* SmTiPt6 in P4/mmm: DFT (r2SCAN) volume 16.4 Å³/atom